DFT results

At the r²SCAN+rVV10 shifted to the HSE06 gap level, K3Ag2CeBr9 in P-3m1 shows a calculated absorption onset energy minus bandgap of 0.35 eV, a direct-transition absorption onset at α = 10 × 10⁴ cm⁻¹ of 1.46 eV, a direct absorption coefficient at 589 nm of 7.3 per μm and a η_max of an ideal 0.5 μm thick solar cell (direct transitions only) of 22.4 %. According to r²SCAN+rVV10 shifted to the HSE06 gap, Tl2AtBr in R-3m has a calculated absorption onset energy minus bandgap of 0.11 eV, a direct-transition absorption onset at α = 10 × 10⁴ cm⁻¹ of 3.25 eV, a direct absorption coefficient at 589 nm of 0.00 per μm and a η_max of an ideal 0.5 μm thick solar cell (direct transitions only) of 13.8 %. According to r²SCAN+rVV10 shifted to the HSE06 gap, PuTl3Sb2S6 in P-1 has a calculated absorption onset energy minus bandgap of 0.73 eV, a direct-transition absorption onset at α = 10 × 10⁴ cm⁻¹ of 2.83 eV, a direct absorption coefficient at 589 nm of 0.68 per μm and a η_max of an ideal 0.5 μm thick solar cell (direct transitions only) of 12.6 %. At the r²SCAN shifted to the HSE06 gap level, IrSrO4 in Cmc2_1 shows a calculated absorption onset energy minus bandgap of 0.37 eV, a direct-transition absorption onset at α = 10 × 10⁴ cm⁻¹ of 2.01 eV, a direct absorption coefficient at 589 nm of 15 per μm and a η_max of an ideal 0.5 μm thick solar cell (direct transitions only) of 21.4 %. At the r²SCAN shifted to the HSE06 gap level, BeGeAsP in I2_12_12_1 shows a calculated absorption onset energy minus bandgap of 1.28 eV, a direct-transition absorption onset at α = 10 × 10⁴ cm⁻¹ of 2.86 eV, a direct absorption coefficient at 589 nm of 0.082 per μm and a η_max of an ideal 0.5 μm thick solar cell (direct transitions only) of 6.1 %. At the r²SCAN+rVV10 shifted to the HSE06 gap level, Sn2SrSe4 in Pnma shows a calculated absorption onset energy minus bandgap of 0.33 eV, a direct-transition absorption onset at α = 10 × 10⁴ cm⁻¹ of 2.03 eV, a direct absorption coefficient at 589 nm of 12 per μm and a η_max of an ideal 0.5 μm thick solar cell (direct transitions only) of 21.9 %. According to r²SCAN shifted to the HSE06 gap, Ti2ON2 in P1 has a calculated absorption onset energy minus bandgap of 0.44 eV, a direct-transition absorption onset at α = 10 × 10⁴ cm⁻¹ of 2.99 eV, a direct absorption coefficient at 589 nm of 0.052 per μm and a η_max of an ideal 0.5 μm thick solar cell (direct transitions only) of 12.0 %. According to r²SCAN+rVV10 shifted to the HSE06 gap, NbAgRb2Se4 in Fddd has a calculated absorption onset energy minus bandgap of 0.13 eV, a direct-transition absorption onset at α = 10 × 10⁴ cm⁻¹ of 2.98 eV, a direct absorption coefficient at 589 nm of 0.00 per μm and a η_max of an ideal 0.5 μm thick solar cell (direct transitions only) of 8.1 %.